Computed values

binary-encounter-Bethe (BEB) theory on Hartree-Fock orbitals with an ωB97M-V threshold predicts that gaseous ScCl2(OiPr) (name: dichloro(isopropoxo)scandium) (remark: not checked against measurements; Hartree-Fock's electronic state may differ from DFT's) has a k$_{iz}$ (Maxwellian, T$_e$ = 2 eV) of 2.6e-16 m³/s, a k$_{iz}$ (Maxwellian, T$_e$ = 3 eV) of 2.7e-15 m³/s, a k$_{iz}$ (Maxwellian, T$_e$ = 5 eV) of 2.1e-14 m³/s and a k$_{iz}$ (Maxwellian, T$_e$ = 10 eV) of 1.2e-13 m³/s.
binary-encounter-Bethe (BEB) theory on Hartree-Fock orbitals with an ωB97M-V threshold predicts that gaseous Sb(vinyl) (name: vinylantimony) (remark: not checked against measurements) has a k$_{iz}$ (Maxwellian, T$_e$ = 2 eV) of 7.9e-16 m³/s, a k$_{iz}$ (Maxwellian, T$_e$ = 3 eV) of 4.6e-15 m³/s, a k$_{iz}$ (Maxwellian, T$_e$ = 5 eV) of 2.2e-14 m³/s and a k$_{iz}$ (Maxwellian, T$_e$ = 10 eV) of 8.9e-14 m³/s.
binary-encounter-Bethe (BEB) theory on Hartree-Fock orbitals with an ωB97M-V threshold gives gaseous Co(SiCl3) (name: (trichlorosilyl)cobalt) (remark: not checked against measurements; Hartree-Fock's electronic state may differ from DFT's) a k$_{iz}$ (Maxwellian, T$_e$ = 2 eV) of 4.7e-16 m³/s, a k$_{iz}$ (Maxwellian, T$_e$ = 3 eV) of 3.7e-15 m³/s, a k$_{iz}$ (Maxwellian, T$_e$ = 5 eV) of 2.3e-14 m³/s and a k$_{iz}$ (Maxwellian, T$_e$ = 10 eV) of 1.2e-13 m³/s.
binary-encounter-Bethe (BEB) theory on Hartree-Fock orbitals with an ωB97M-V threshold predicts that gaseous Si(OMe)2(OEt) (name: ethoxodimethoxosilicon) (remark: not checked against measurements) has a k$_{iz}$ (Maxwellian, T$_e$ = 2 eV) of 4.5e-16 m³/s, a k$_{iz}$ (Maxwellian, T$_e$ = 3 eV) of 3e-15 m³/s, a k$_{iz}$ (Maxwellian, T$_e$ = 5 eV) of 1.9e-14 m³/s and a k$_{iz}$ (Maxwellian, T$_e$ = 10 eV) of 1.1e-13 m³/s.
binary-encounter-Bethe (BEB) theory on Hartree-Fock orbitals with an ωB97M-V threshold predicts that gaseous Ti(vinyl)Cl3 (name: trichloro(vinyl)titanium) (remark: not checked against measurements; Hartree-Fock's electronic state may differ from DFT's) has a k$_{iz}$ (Maxwellian, T$_e$ = 2 eV) of 2.3e-16 m³/s, a k$_{iz}$ (Maxwellian, T$_e$ = 3 eV) of 2.4e-15 m³/s, a k$_{iz}$ (Maxwellian, T$_e$ = 5 eV) of 1.9e-14 m³/s and a k$_{iz}$ (Maxwellian, T$_e$ = 10 eV) of 1.1e-13 m³/s.
binary-encounter-Bethe (BEB) theory on Hartree-Fock orbitals with an ωB97M-V threshold gives gaseous Zr(GeH3)Cl3 (name: trichloro(germyl)zirconium) (remark: not checked against measurements; Hartree-Fock's electronic state may differ from DFT's) a k$_{iz}$ (Maxwellian, T$_e$ = 2 eV) of 3.6e-16 m³/s, a k$_{iz}$ (Maxwellian, T$_e$ = 3 eV) of 3.3e-15 m³/s, a k$_{iz}$ (Maxwellian, T$_e$ = 5 eV) of 2.3e-14 m³/s and a k$_{iz}$ (Maxwellian, T$_e$ = 10 eV) of 1.2e-13 m³/s.
binary-encounter-Bethe (BEB) theory on Hartree-Fock orbitals with an ωB97M-V threshold gives gaseous Zr(CF3)Cl3 (name: trichloro(trifluoromethyl)zirconium) (remark: not checked against measurements; Hartree-Fock's electronic state may differ from DFT's) a k$_{iz}$ (Maxwellian, T$_e$ = 2 eV) of 1.2e-16 m³/s, a k$_{iz}$ (Maxwellian, T$_e$ = 3 eV) of 1.5e-15 m³/s, a k$_{iz}$ (Maxwellian, T$_e$ = 5 eV) of 1.4e-14 m³/s and a k$_{iz}$ (Maxwellian, T$_e$ = 10 eV) of 8.8e-14 m³/s.
binary-encounter-Bethe (BEB) theory on Hartree-Fock orbitals with an ωB97M-V threshold gives gaseous MoCl2(CO)3 (name: tricarbonyldichloromolybdenum) (remark: not checked against measurements; Hartree-Fock's electronic state may differ from DFT's; a ground state's spin is unsure) a k$_{iz}$ (Maxwellian, T$_e$ = 2 eV) of 4.1e-16 m³/s, a k$_{iz}$ (Maxwellian, T$_e$ = 3 eV) of 3.2e-15 m³/s, a k$_{iz}$ (Maxwellian, T$_e$ = 5 eV) of 2.1e-14 m³/s and a k$_{iz}$ (Maxwellian, T$_e$ = 10 eV) of 1.1e-13 m³/s.
binary-encounter-Bethe (BEB) theory on Hartree-Fock orbitals with an ωB97M-V threshold predicts that gaseous SiCl2(OMe) (name: dichloro(methoxo)silicon) (remark: not checked against measurements) has a k$_{iz}$ (Maxwellian, T$_e$ = 2 eV) of 2.8e-16 m³/s, a k$_{iz}$ (Maxwellian, T$_e$ = 3 eV) of 2.2e-15 m³/s, a k$_{iz}$ (Maxwellian, T$_e$ = 5 eV) of 1.5e-14 m³/s and a k$_{iz}$ (Maxwellian, T$_e$ = 10 eV) of 8.3e-14 m³/s.
binary-encounter-Bethe (BEB) theory on Hartree-Fock orbitals with an ωB97M-V threshold gives gaseous ReH2 (name: rhenium dihydride) (remark: not checked against measurements; Hartree-Fock's electronic state may differ from DFT's; a ground state's spin is unsure) a k$_{iz}$ (Maxwellian, T$_e$ = 2 eV) of 2.8e-16 m³/s, a k$_{iz}$ (Maxwellian, T$_e$ = 3 eV) of 2.1e-15 m³/s, a k$_{iz}$ (Maxwellian, T$_e$ = 5 eV) of 1.2e-14 m³/s and a k$_{iz}$ (Maxwellian, T$_e$ = 10 eV) of 5.4e-14 m³/s.
binary-encounter-Bethe (BEB) theory on Hartree-Fock orbitals with an ωB97M-V threshold predicts that gaseous RuCp(allyl) (name: (allyl)(cyclopentadienyl)ruthenium) (remark: not checked against measurements; Hartree-Fock's electronic state may differ from DFT's) has a k$_{iz}$ (Maxwellian, T$_e$ = 2 eV) of 1.4e-15 m³/s, a k$_{iz}$ (Maxwellian, T$_e$ = 3 eV) of 8e-15 m³/s, a k$_{iz}$ (Maxwellian, T$_e$ = 5 eV) of 4e-14 m³/s and a k$_{iz}$ (Maxwellian, T$_e$ = 10 eV) of 1.8e-13 m³/s.
binary-encounter-Bethe (BEB) theory on Hartree-Fock orbitals with an ωB97M-V threshold predicts that gaseous ZnMe(OiPr) (name: isopropoxo(methyl)zinc) (remark: not checked against measurements) has a k$_{iz}$ (Maxwellian, T$_e$ = 2 eV) of 3e-16 m³/s, a k$_{iz}$ (Maxwellian, T$_e$ = 3 eV) of 2.5e-15 m³/s, a k$_{iz}$ (Maxwellian, T$_e$ = 5 eV) of 1.7e-14 m³/s and a k$_{iz}$ (Maxwellian, T$_e$ = 10 eV) of 9.5e-14 m³/s.
binary-encounter-Bethe (BEB) theory on Hartree-Fock orbitals with an ωB97M-V threshold predicts that gaseous IrMe3 (name: trimethyliridium) (remark: not checked against measurements; Hartree-Fock's electronic state may differ from DFT's) has a k$_{iz}$ (Maxwellian, T$_e$ = 2 eV) of 7.3e-16 m³/s, a k$_{iz}$ (Maxwellian, T$_e$ = 3 eV) of 4.6e-15 m³/s, a k$_{iz}$ (Maxwellian, T$_e$ = 5 eV) of 2.5e-14 m³/s and a k$_{iz}$ (Maxwellian, T$_e$ = 10 eV) of 1.2e-13 m³/s.
binary-encounter-Bethe (BEB) theory on Hartree-Fock orbitals with an ωB97M-V threshold gives gaseous La(OMe) (name: methoxolanthanum) (remark: not checked against measurements; its ionization threshold is unsure; Hartree-Fock's electronic state may differ from DFT's) a k$_{iz}$ (Maxwellian, T$_e$ = 2 eV) of 7.1e-15 m³/s, a k$_{iz}$ (Maxwellian, T$_e$ = 3 eV) of 2.2e-14 m³/s, a k$_{iz}$ (Maxwellian, T$_e$ = 5 eV) of 6.2e-14 m³/s and a k$_{iz}$ (Maxwellian, T$_e$ = 10 eV) of 1.6e-13 m³/s.
binary-encounter-Bethe (BEB) theory on Hartree-Fock orbitals with an ωB97M-V threshold gives gaseous TaOF3 (name: trifluorooxotantalum) (remark: not checked against measurements; Hartree-Fock's electronic state may differ from DFT's) a k$_{iz}$ (Maxwellian, T$_e$ = 2 eV) of 3.4e-17 m³/s, a k$_{iz}$ (Maxwellian, T$_e$ = 3 eV) of 4.3e-16 m³/s, a k$_{iz}$ (Maxwellian, T$_e$ = 5 eV) of 4.2e-15 m³/s and a k$_{iz}$ (Maxwellian, T$_e$ = 10 eV) of 3.2e-14 m³/s.
binary-encounter-Bethe (BEB) theory on Hartree-Fock orbitals with an ωB97M-V threshold predicts that gaseous GaMe2(PH3) (name: dimethyl(phosphine)gallium) (remark: not checked against measurements) has a k$_{iz}$ (Maxwellian, T$_e$ = 2 eV) of 1.4e-15 m³/s, a k$_{iz}$ (Maxwellian, T$_e$ = 3 eV) of 6.4e-15 m³/s, a k$_{iz}$ (Maxwellian, T$_e$ = 5 eV) of 2.8e-14 m³/s and a k$_{iz}$ (Maxwellian, T$_e$ = 10 eV) of 1.2e-13 m³/s.
binary-encounter-Bethe (BEB) theory on Hartree-Fock orbitals with an ωB97M-V threshold gives gaseous AlCl(OSiMe3) (name: chloro(trimethylsiloxo)aluminium) (remark: not checked against measurements) a k$_{iz}$ (Maxwellian, T$_e$ = 2 eV) of 4.7e-16 m³/s, a k$_{iz}$ (Maxwellian, T$_e$ = 3 eV) of 3.6e-15 m³/s, a k$_{iz}$ (Maxwellian, T$_e$ = 5 eV) of 2.4e-14 m³/s and a k$_{iz}$ (Maxwellian, T$_e$ = 10 eV) of 1.3e-13 m³/s.
binary-encounter-Bethe (BEB) theory on Hartree-Fock orbitals with an ωB97M-V threshold gives gaseous SnMe3(NH2) (name: amidotrimethyltin) (remark: not checked against measurements) a k$_{iz}$ (Maxwellian, T$_e$ = 2 eV) of 4.2e-16 m³/s, a k$_{iz}$ (Maxwellian, T$_e$ = 3 eV) of 3.3e-15 m³/s, a k$_{iz}$ (Maxwellian, T$_e$ = 5 eV) of 2.1e-14 m³/s and a k$_{iz}$ (Maxwellian, T$_e$ = 10 eV) of 1.1e-13 m³/s.
binary-encounter-Bethe (BEB) theory on Hartree-Fock orbitals with an ωB97M-V threshold gives gaseous WFCl (name: chlorofluorotungsten) (remark: not checked against measurements; its ionization threshold is unsure; Hartree-Fock's electronic state may differ from DFT's; a ground state's spin is unsure) a k$_{iz}$ (Maxwellian, T$_e$ = 2 eV) of 3e-16 m³/s, a k$_{iz}$ (Maxwellian, T$_e$ = 3 eV) of 2.1e-15 m³/s, a k$_{iz}$ (Maxwellian, T$_e$ = 5 eV) of 1.2e-14 m³/s and a k$_{iz}$ (Maxwellian, T$_e$ = 10 eV) of 6.1e-14 m³/s.
binary-encounter-Bethe (BEB) theory on Hartree-Fock orbitals with an ωB97M-V threshold predicts that gaseous Rh(dmae) (name: (2-dimethylaminoethoxo)rhodium) (remark: not checked against measurements; Hartree-Fock's electronic state may differ from DFT's; a ground state's spin is unsure; spin-contaminated) has a k$_{iz}$ (Maxwellian, T$_e$ = 2 eV) of 9.9e-16 m³/s, a k$_{iz}$ (Maxwellian, T$_e$ = 3 eV) of 5.8e-15 m³/s, a k$_{iz}$ (Maxwellian, T$_e$ = 5 eV) of 3.1e-14 m³/s and a k$_{iz}$ (Maxwellian, T$_e$ = 10 eV) of 1.5e-13 m³/s.
binary-encounter-Bethe (BEB) theory on Hartree-Fock orbitals with an ωB97M-V threshold gives gaseous AgCl(C2H4) (name: chloro(ethylene)silver) (remark: not checked against measurements; Hartree-Fock's electronic state may differ from DFT's) a k$_{iz}$ (Maxwellian, T$_e$ = 2 eV) of 4.9e-16 m³/s, a k$_{iz}$ (Maxwellian, T$_e$ = 3 eV) of 3.5e-15 m³/s, a k$_{iz}$ (Maxwellian, T$_e$ = 5 eV) of 2e-14 m³/s and a k$_{iz}$ (Maxwellian, T$_e$ = 10 eV) of 9.7e-14 m³/s.
binary-encounter-Bethe (BEB) theory on Hartree-Fock orbitals with an ωB97M-V threshold gives gaseous VO (name: vanadium monoxide) (remark: not checked against measurements; Hartree-Fock's electronic state may differ from DFT's) a k$_{iz}$ (Maxwellian, T$_e$ = 2 eV) of 6.4e-16 m³/s, a k$_{iz}$ (Maxwellian, T$_e$ = 3 eV) of 3e-15 m³/s, a k$_{iz}$ (Maxwellian, T$_e$ = 5 eV) of 1.3e-14 m³/s and a k$_{iz}$ (Maxwellian, T$_e$ = 10 eV) of 4.8e-14 m³/s.
binary-encounter-Bethe (BEB) theory on Hartree-Fock orbitals with an ωB97M-V threshold predicts that gaseous BCl2(SMe) (name: dichloro(methanethiolato)borane) (remark: not checked against measurements) has a k$_{iz}$ (Maxwellian, T$_e$ = 2 eV) of 2.7e-16 m³/s, a k$_{iz}$ (Maxwellian, T$_e$ = 3 eV) of 2.5e-15 m³/s, a k$_{iz}$ (Maxwellian, T$_e$ = 5 eV) of 1.7e-14 m³/s and a k$_{iz}$ (Maxwellian, T$_e$ = 10 eV) of 9.4e-14 m³/s.
binary-encounter-Bethe (BEB) theory on Hartree-Fock orbitals with an ωB97M-V threshold predicts that gaseous ZrH2Cl (name: chlorodihydridozirconium) (remark: not checked against measurements; Hartree-Fock's electronic state may differ from DFT's; a structure keeps a stray imaginary mode) has a k$_{iz}$ (Maxwellian, T$_e$ = 2 eV) of 4.1e-16 m³/s, a k$_{iz}$ (Maxwellian, T$_e$ = 3 eV) of 2.8e-15 m³/s, a k$_{iz}$ (Maxwellian, T$_e$ = 5 eV) of 1.6e-14 m³/s and a k$_{iz}$ (Maxwellian, T$_e$ = 10 eV) of 7.3e-14 m³/s.